Simulation summary

We ran DFT-r2SCAN on intermetallic CoNi2 (space group Pnma) and found that its E_f is -0.01 eV per atom.
We ran r2SCAN+U on lithium magnesium iron fluoride (LiMgFeF6) (space group Pc) and found that its E_f is -3.14 eV per atom.
When thallium cadmium fluoride (Tl3CdF5) (space group P4/nmm) is calculated with r2SCAN+rVV10, the E_f is -2.08 eV per atom.
We ran DFT-r2SCAN on ZrMn4Al8 (space group I4/mmm) and found that its E_f is -0.34 eV per atom.
We ran DFT-r2SCAN on CrS (space group F-43m) and found that its E_f is -0.70 eV per atom. As measured, CrS (α) has a formation enthalpy of -155.65 kJ/mol (298 K).
When manganese cobalt germanide (Mn5Co8Ge3) (space group I4/mmm) is calculated with DFT-r2SCAN, the E_f is -0.24 eV per atom.
When PrRu2P2 (space group I4/mmm) is calculated with DFT-r2SCAN, the E_f is -1.11 eV per atom.
When Gd2Rh6B (space group P4/mmm) is calculated with DFT-r2SCAN, the E_f is -0.64 eV per atom.
We ran r2SCAN+rVV10 on RbMn2PO (space group I4mm) and found that its E_f is -1.08 eV per atom.
We ran PBE0 on cesium hexafluoroniobate (space group R-3) and found that its E_f is -3.33 eV per atom.
We ran HSEsol on sodium silver tin selenide (NaAgSnSe2) (space group P2_1/m) and found that its E_f is -0.59 eV per atom.
We ran DFT-r2SCAN on intermetallic Zn3Al (space group R-3m) and found that its E_f is 0.03 eV per atom.